formula  symmetry  system  theory  remark  result
Ni2Ge  P63/mmc  +2% biaxial strain in the (0001) plane  HSE06  -  calculated band gap Eg 0.0 eV
CuTiGeSi  P4/nmm, tetragonal  -  r2SCAN  -  phonon contribution to the basal-plane electrical resistivity at room temperature 22.51 μΩ·cm; c-axis electron-phonon resistivity at room temperature 34.99 μΩ·cm; λ 0.496; conduction-electron mean free path at room temperature 5.726 nm
AlBN₂  Pm, monoclinic  uniaxial strain ε = -1% along [100]  HSE06  -  calculated smallest valence-to-conduction band gap at the same k-point 4.569 eV
GaLaSe₂  P2₁, monoclinic  at 4 gigapascals  optB88-vdW  -  calculated smallest valence-to-conduction band gap at the same k-point 0.813 eV
Sr3Zn3BiAs2H3  R3  -  PET-OMAD-S (machine-learned potential)  -  bulk modulus B0 48 GPa
CuInLa₂Si₂  P-6m2, hexagonal  -  HSEsol+SOC  -  volume per atom 23 Å3/atom
NbHfO₄  I-4m2, tetragonal  -  SCAN  -  density of states within about 0.2 eV of the Fermi energy 0.844 states/eV per atom
NiAs-type palladium monotelluride  -  uniaxial strain ε = -0.75% along [0001]  PBEsol  without LO-TO splitting  ω_max(Γ) 194 1/cm
ZnCaSrAs₂  Cmc2₁, orthorhombic  -  PET-OMAD-S (machine-learned potential)  -  E_form -1.0 eV atom⁻¹
LuGeNO₂  Imma, orthorhombic  -  HSE06  -  calculated smallest valence-to-conduction band gap at the same k-point 2.896 eV
Rh2PdZn3  P4/mmm  -  rVV10  -  density of states within about 0.2 eV of the Fermi energy 0.414 states/eV per atom
RbAsS₂  Cc, monoclinic  under biaxial strain of +2% in the (010) plane, other dimensions fixed  PBEsol  -  static dielectric constant ε0 8
Ca2Rh2Hg  Immm  on the lattice of Ca2Rh2Zn  optB88-vdW  -  density of states within about 0.2 eV of the Fermi energy 0.542 states/eV per atom
GaB4As5  Cm  -  LDA  -  effective mass of electrons 0.29 m₀
BiRb₂CsF₆  R3, rhombohedral  -  PBEsol  -  second-order elastic constant C13 17.22 GPa; second-order elastic constant C33 23.23 GPa; second-order elastic constant C44 10.50 GPa; Hill-averaged Poisson ratio 0.331; longitudinal wave velocity of the polycrystalline aggregate 2.788 km/s; polycrystalline transverse sound velocity 1.401 km/s
SrCaGe  F-43m, cubic  -  PET-OMat-S (machine-learned potential)  -  E_form -0.6 eV atom⁻¹